Task: estimate the r²SCAN result for MgLi$_2$GeTe$_4$ (space group I$\bar{4}$).
Answer: hole effective mass m$_h$* harmonically averaged over directions 0.438 m_0, Hill shear modulus 10.98 GPa, VRH-averaged elastic modulus E 28.97 GPa, C11 36.19 GPa and C12 18.87 GPa

Task: estimate the PBEsol result for Rb2ThAu2Te4 (space group C2/m) (on the lattice of K2ThAu2Te4) (remark: without LO-TO splitting).
Answer: maximum zone-center phonon frequency (no LO-TO splitting) 156 cm⁻¹

Q: What does r²SCAN give for ordered W$_{0.5}$Mo$_{0.5}$C (space group Amm2)?
A: The electrical resistivity at 300 K is 10.6 μΩ·cm.

Task: estimate the r²SCAN result for BiInScO$_2$ (space group I4mm) (-1.2% equibiaxial strain in (001)).
Answer: a 3.687 Å, c-axis lattice parameter 13.22 Å, mass density 7.405 g/cm^3, mean NN distance 2.335 Å, minimum distance from Bi to its nearest neighbors 3.333 Å and distance from Bi to its farthest first-shell neighbor 3.798 Å

Q: What does r²SCAN give for CsRbAuAs (space group Ama2)?
A: The static relative permittivity is 12.3.

Q: What does AM05 give for Na$_2$SbO$_3$F (space group I4mm)?
A: The electron band mass is 0.41 m_0.

Q: What does LAK give for ordered Rb$_{0.5}$K$_{0.5}$Ba$_{0.5}$Sr$_{0.5}$Br$_3$ (space group R3) (remark: doubtful: it includes the strain energy of another functional's geometry)?
A: The E$_{form}$ is -2.39 eV atom⁻¹.

Q: What does PBEsol give for ordered Al$_{0.5}$Ga$_{0.5}$As$_{0.25}$Sb$_{0.75}$ (space group Pmm2)?
A: The computed band gap is 0.24 eV.

Q: What does r2SCAN+rVV10+SOC give for PbSr$_3$O$_4$ (space group Amm2) (+1.5% equibiaxial strain in (100))?
A: The ΔE vs. the undeformed cell is 4.162 meV/atom and the average in-plane stress (tensile positive) is 2.498 GPa.

Q: What does LDA give for Zn$_2$PtZr (space group Cmcm) (remark: doubtful: it includes the strain energy of another functional's geometry)?
A: The E$_{form}$ is -0.65 eV atom⁻¹.

Task: estimate the HSE06 result for ordered Cd$_{0.25}$Hg$_{0.75}$Te$_{0.25}$Se$_{0.75}$ (space group Cm).
Answer: computed band gap 0.21 eV

Task: estimate the PBEsol result for KLiB2O4 (space group I-4).
Answer: E$_{form}$ -2.16 eV atom⁻¹

Task: estimate the HSE06+D3(BJ) result for ordered ZrPtSe$_{3.5}$Te$_{0.5}$ (space group P3m1) (uniaxially strained by +1.5% along [1$\bar{1}$00]).
Answer: computed band gap 0.00 eV

Task: estimate the BEEF-vdW result for Hf$_2$SrCa$_2$O$_7$ (space group I4/mmm).
Answer: V/N 14.4 Å³/atom

Task: estimate the PET-OMAD-S (machine-learned potential) result for rock-salt gallium phosphide (space group Fm$\bar{3}$m).
Answer: energy difference ΔE with respect to the zincblende phase 340.6 meV/atom

Q: What does MACE-MPA-0+D3(BJ) (machine-learned potential) give for AuAgCs$_3$I (space group I4/mmm)?
A: The V/N is 42.0 Å³/atom.

Task: estimate the r2SCAN+rVV10 result for Sc<sub>2</sub>RhPt (space group P4/mmm).
Answer: E$_{form}$ -1.19 eV atom⁻¹

Q: What does r²SCAN give for PtNa$_2$Se$_2$ (space group Cmc2$_1$) (uniaxially strained by +1.2% along [010]) (remark: without LO-TO splitting)?
A: The maximum zone-center phonon frequency (no LO-TO splitting) is 228 cm⁻¹.

Task: estimate the HSE06 result for ordered RaMg$_2$Se$_{2.5}$S$_{0.5}$ (space group C2).
Answer: V/N 26.6 Å³/atom

Task: estimate the PBEsol result for SnSi$_6$C (space group P$\bar{4}$2m) (+1.2% equibiaxial strain in (001)).
Answer: ΔE vs. the undeformed cell 2.475 meV/atom and average in-plane stress (tensile positive) 1.704 GPa

Task: estimate the PBEsol result for Mg2PtZn (space group Fm-3m).
Answer: V/N 16.0 Å³/atom

Task: estimate the GW (G0W0 from r2SCAN) result for Mg$_2$AsN$_3$ (space group Cmc2$_1$) (constrained to the Mg$_2$SbN$_3$ lattice).
Answer: computed direct gap E$_g$,dir 3.861 eV

Task: estimate the r²SCAN result for SnAu$_2$BaO$_2$Se$_2$ (space group C2).
Answer: electron band mass 0.47 m_0

Task: estimate the mBEEF result for ordered MgSbS$_2$Br$_{0.5}$Cl$_{0.5}$ (space group Cm) (remark: doubtful).
Answer: electron band mass 0.48 m_0